Simulation summary

DFT (PBEsol) gives Mg2Zn3O5 (Imm2) (-3% biaxial strain in the (010) plane) an electron effective mass of 0.25 electron masses. DFT (PBEsol) gives CdZn₂In₂O₆ (R3m) an electron effective mass of 0.10 electron masses.